DFT results

* InAlAsN (P3m1): LDA (remark: doubtful: it includes the strain energy of another functional's geometry) mixing energy relative to InAlN2 and InAlAs2 in the P3m1 structure 367.7 meV/atom